Computed values

Within MACE-MPA-0+D3(BJ) (machine-learned potential), magnesium indium selenide [R-3m] is found to have a total-energy difference E − E_I-42d of -41.60 meV/atom.